Simulation summary

HSE06+D3(BJ) predicts that a neutral S vacancy (site 4 of 4) in Sn4S4Se3Te (No. 6) (24-atom host supercell) has a density of states within about 0.4 eV of the Fermi level of 0.038 states/eV per atom.
DFT (r2SCAN) predicts that Pb incorporated on the Nb sublattice in 1T-niobium(IV) selenide (25% Pb doping) has a density of states within about 0.4 eV of the Fermi level of 0.359 states/eV per atom.